| crystal | system | functional | remark | result |
|---|---|---|---|---|
| Al0.75Sc0.25N:Si with compensating cation vacancies, layered hexagonal with the layers fixed flat, cation-site fractions 6.25% Si and 2.08% vacant | on a wurtzite-phase (0001) template at -3% epitaxial strain, single quasirandom Al32Sc12Si3N48 supercell | HSE06 on r2SCAN+rVV10 geometries | this method missed its lab check | computed band gap (counting any defect levels) 3.29 eV |
| SrHfO3 perovskite with 2 Nd on Sr sites and 1 strontium vacancy per 8 f.u. | cell relaxed to zero stress, most favorable configuration found, in space group Pm | HSE06 on r2SCAN+rVV10 geometries | not checked against measurements; 4f levels left out | computed band gap 5.88 eV |
| Hf0.5Zr0.5O2:C in the monoclinic P21/c phase, C on 3.12% of the anion sublattice, compensating V_O on 3.12% of sites | relaxed lattice parameters and positions (zero stress), one Hf16Zr16C2O60 SQS, no configurational averaging | hybrid DFT (HSE06) | not checked against measurements | computed band gap (counting any defect levels) 3.69 eV |
| bilayer of GaSe-type GaInS2 (S-Ga-In-S from the bottom) in AbbA BaaB stacking | bottom-up stacking notation, uppercase anions | optB86b-vdW | not checked against measurements | computed band gap 1.41 eV |
| bilayer of HfSSe (S-Hf-Se from the bottom) on HfS2 in AbC BaC stacking | stacking sequence read from the bottom up, capital letters denote anions, lattice-matched by strain | HSE06 on r2SCAN+rVV10 geometries | not checked against measurements | computed band gap 1.35 eV |
| Li-Hf co-doped h-BN-like AlN (12.5% Li, 25% Hf of cation sites), constrained to be planar | relaxed lattice parameters and positions (zero stress), one Al30Hf12Li6N48 SQS, no configurational averaging | r2SCAN+rVV10 | the same calculation in HSE06 missed its lab check | computed band gap (counting any defect levels) 1.90 eV |
| ZrO2 (polar orthorhombic, No. 29) doped with Y and Mo on 6.25% and 3.12% of the cation sites respectively | relaxed lattice parameters and positions (zero stress), one Zr29Y2MoO64 SQS, no configurational averaging | HSE06 on r2SCAN+rVV10 geometries | not checked against measurements | computed band gap (counting any defect levels) 3.21 eV |
| lanthanum-doped Hf0.75Zr0.25O2, monoclinic P21/c polymorph, 6.25% cation-site substitution, 1.56% of O sites vacant as compensation | relaxed lattice parameters and positions (zero stress), one Hf23Zr7La2O63 SQS, no configurational averaging | HSE06 on r2SCAN+rVV10 geometries | not checked against measurements | computed band gap (counting any defect levels) 5.03 eV |
| bilayer of GaSe-type GaInS2 (S-Ga-In-S from the bottom) on SnS2 in AbC BccB stacking | stacking sequence read from the bottom up, capital letters denote anions, lattice-matched by strain | r2SCAN+rVV10 | not checked against measurements | computed band gap 1.18 eV |
| a bilayer of SnSSe (Se-Sn-S from the bottom) on HfSe2 in AbC AcB stacking | sites lettered from the bottom, anions in capitals, strained to a common lattice | HSE06 on r2SCAN+rVV10 geometries | not checked against measurements | computed band gap 1.17 eV |
| ZrO2 (polar orthorhombic, No. 29) doped with La and W on 6.25% and 3.12% of the cation sites respectively | σ = 0, Zr29La2WO64 SQS (one configuration), lowest path found for P reversal of 32 f.u., no constraint on the path | HSE06 on r2SCAN+rVV10 geometries | - | computed band gap (at the transition state) 4.49 eV |
| Se-In-In-S-S-In-In-Se (bottom to top) In2SSe bilayer of GaSe-type layers in AbbA BaaB stacking | bottom-up stacking notation, uppercase anions | rev-vdW-DF2 with spin-orbit coupling | not checked against measurements | computed band gap 1.15 eV |
| wurtzite Al0.75Sc0.25N with Be on 2.08% of the cation sites and O on 2.08% of the anion sites | stress-free, one quasi-random Al35Sc12BeN47O cell, uniform polarization reversal through the layered hexagonal structure | HSE06 on r2SCAN+rVV10 geometries | - | computed band gap (at the transition state) 3.15 eV |
| zinc blende AlN co-doped with 12.5% Sr and 12.5% Ti on the cation sites | relaxed lattice parameters and positions (zero stress), one Al36Sr6Ti6N48 SQS, no configurational averaging | DFT (LDA) | the same calculation in HSE06 missed its lab check | computed band gap (counting any defect levels) 1.33 eV |
| perovskite BaTiO3 with 1 Sc for Ti and 1 F for O in 8 formula units | lowest arrangement found, stress-free, space group Cm | DD-PBE0 on r2SCAN+rVV10 geometries | not checked against measurements | computed band gap 3.81 eV |
| wz-GaN:Ca,Ti with 16.7% Ca and 16.7% Ti as percentages of all cation sites | (0001) layer, +2% biaxial strain, one quasi-random Ga32Ca8Ti8N48 structure, lowest polarization-inversion path found with no constraint on the path, 48 formula units | HSE06 on r2SCAN+rVV10 geometries | - | computed band gap (at the transition state) 2.62 eV |
| wz-GaN:Be,Ge with 4.17% Be and 4.17% Ge as percentages of all cation sites | relaxed lattice parameters and positions (zero stress), one Ga44Be2Ge2N48 SQS, no configurational averaging | HSE06 on r2SCAN+rVV10 geometries | this method missed its lab check | computed band gap (counting any defect levels) 3.23 eV |
| polar orthorhombic (Pca21) ZrO2 with Ba on 3.12% of the cation sites and W on 3.12% of the cation sites | stress-free, one quasi-random Zr30BaWO64 cell | hybrid DFT (HSE06) | not checked against measurements | computed band gap (counting any defect levels) 4.15 eV |
| polar Pca2₁ phase of Hf0.5Zr0.5O2 with 6.25 cat.% Sn | film orientation (001), biaxial strain -2%, one Hf15Zr15Sn2O64 SQS, switching path: uniform, via Pbcm, oxygen through the cation planes | HSE06 on r2SCAN+rVV10 geometries | - | computed band gap (at the transition state) 5.55 eV |
| wurtzite-structure ZnO with 2.08% cation-site occupancy by tin and 2.08% charge-compensating metal-site vacancies | relaxed lattice parameters and positions (zero stress), one Zn46SnO48 SQS, no configurational averaging | hybrid DFT (HSE06) | this method missed its lab check | computed band gap (counting any defect levels) 2.13 eV |
| polar Pca2₁ phase of Hf0.5Zr0.5O2 with 12.5 cat.% Y and compensating vacancies on 3.12% of O sites | (111) layer, +2% biaxial strain, one quasi-random Hf14Zr14Y4O62 structure, lowest polarization-inversion path found with no constraint on the path, 32 formula units | HSE06 on r2SCAN+rVV10 geometries | the polar phase is strongly distorted | computed band gap (at the transition state) 4.99 eV |
| antipolar orthorhombic (Pbca) ZrO2 with Mg on 6.25% of the cation sites and compensating vacancies on 3.12% of the O sites | clamped to the polar phase's (001) plane at -2% biaxial strain, in its own lowest orientation, one quasi-random Zr30Mg2O62 cell | DFT (r2SCAN) | not checked against measurements | computed band gap (counting any defect levels) 4.17 eV |
| perovskite BaZrO3 with 6 Sn for Zr in 8 formula units | one quasi-random cell, stress-free, space group P4/mmm | DD-PBE0 on r2SCAN+rVV10 geometries | not checked against measurements | computed band gap 4.10 eV |
| zinc blende AlN with Dy on 25% of the cation sites | stress-free, one quasi-random Al36Dy12N48 cell | DFT (r2SCAN) | the same calculation in HSE06 missed its lab check; 4f levels left out | computed band gap (counting any defect levels) 3.23 eV |
| P42/nmc-phase ZrO2 whose cation sites are 6.25% Nd and whose O sites are 1.56% vacant, the vacancies compensating the dopant | lattice-matched to the polar phase's (001) plane under 0% biaxial strain, own minimum-energy orientation, cation disorder from a single Zr30Nd2O63 SQS | HSE06 on r2SCAN+rVV10 geometries | not checked against measurements; 4f levels left out | computed band gap (counting any defect levels) 5.58 eV |
| polar Pca2₁ phase of HfO2 with 3.12 cat.% Be and compensating vacancies on 1.56% of O sites | film orientation (111), biaxial strain 0%, one Hf31BeO63 SQS, switching path: uniform, via Pbcm, oxygen through the cation planes | HSE06 on r2SCAN+rVV10 geometries | - | computed band gap (at the transition state) 4.91 eV |
| NaCl-type ZnS with Mg substituting 25% of the cations | relaxed lattice parameters and positions (zero stress), one Zn36Mg12S48 SQS, no configurational averaging | HSE06 on r2SCAN+rVV10 geometries | this method missed its lab check | computed band gap (counting any defect levels) 1.52 eV |
| wurtzite AlN with Mg on 16.7% of the cation sites and Si on 16.7% of the cation sites | (0001) film at -2% biaxial strain, one quasi-random Al32Mg8Si8N48 cell, lowest unconstrained path found for polarization reversal in 48 formula units | HSE06 on r2SCAN+rVV10 geometries | - | computed band gap (at the transition state) 3.91 eV |
| polar orthorhombic (Pca21) Hf0.5Zr0.5O2 with Mg on 3.12% of the cation sites and Ta on 6.25% of the cation sites | stress-free, one quasi-random Zr15Hf14Ta2MgO64 cell, uniform polarization reversal through the tetragonal structure | HSE06 on r2SCAN+rVV10 geometries | - | computed band gap (at the transition state) 5.55 eV |
| Zn/Hf co-doped rocksalt Al0.75Sc0.25N with 2.08% Zn and 2.08% Hf on the cation sites | relaxed lattice parameters and positions (zero stress), one Al34Sc12HfZnN48 SQS, no configurational averaging | HSE06 on r2SCAN+rVV10 geometries | this method missed its lab check | computed band gap (counting any defect levels) 2.76 eV |
| wz-AlN:Ga,Lu with 8.33% Ga and 8.33% Lu as percentages of all cation sites | relaxed lattice parameters and positions (zero stress), one Al40Ga4Lu4N48 SQS, no configurational averaging | HSE06 on r2SCAN+rVV10 geometries | this method missed its lab check | computed band gap (counting any defect levels) 4.98 eV |
| polar Pca2₁ phase of HfO2 with 6.25 cat.% Mg and compensating vacancies on 3.12% of O sites | film orientation (111), biaxial strain +2%, one Hf30Mg2O62 SQS, switching path: uniform, via Pbcm, oxygen through the cation planes | HSE06 on r2SCAN+rVV10 geometries | - | computed band gap (at the transition state) 4.78 eV |